DFT results

[r²SCAN+rVV10 with HSE06 band edges] ML BiOCl/TiC (100) interface (remark: this method failed a lab check: a barrier's change between two contacts, against spectra): electron barrier = -0.204 eV